## ZrI2 (R3m)
diffusion Monte Carlo on cohesion (with LDA's fixed nodes) results
DMC cohesive energy: 3.98 eV/atom

## ClO2SbF6 (P2/c)
diffusion Monte Carlo on cohesion (with LDA's fixed nodes) results
DMC cohesive energy: 3.01 eV/atom

## VCsN2 (Fd-3m)
diffusion Monte Carlo on cohesion (with LDA's fixed nodes) results
DMC cohesive energy: 4.45 eV/atom

## cristobalite-like BPO4
diffusion Monte Carlo on cohesion (with LDA's fixed nodes) results
DMC cohesive energy: 5.94 eV/atom

## ScLiCs2Br6 (P-3m1)
diffusion Monte Carlo on cohesion (with LDA's fixed nodes) results
DMC cohesive energy: 3.59 eV/atom

## orthorhombic SiSe2
diffusion Monte Carlo on cohesion (with LDA's fixed nodes) results
DMC cohesive energy: 3.77 eV/atom
lab value: SiSe2 (phase not stated): cohesive energy = 3.61 eV per atom (heats of formation)

## RbSb2Se4 (P-1)
diffusion Monte Carlo on cohesion (with LDA's fixed nodes) results
DMC cohesive energy: 2.93 eV/atom

## CaSrSi (Pnma)
diffusion Monte Carlo on cohesion (with LDA's fixed nodes) results
DMC cohesive energy: 3.23 eV/atom

## ZrTe3I2O18 (P-3)
diffusion Monte Carlo on cohesion (with LDA's fixed nodes) results
DMC cohesive energy: 3.40 eV/atom

## TeSeO4 (P21)
diffusion Monte Carlo on cohesion (with LDA's fixed nodes) results
DMC cohesive energy: 3.39 eV/atom

## BrF5 (Cmc21)
diffusion Monte Carlo on cohesion (with LDA's fixed nodes) results
DMC cohesive energy: 1.71 eV/atom

## CdCaF4 (P4/mmm)
diffusion Monte Carlo on cohesion (with LDA's fixed nodes) results
DMC cohesive energy: 4.49 eV/atom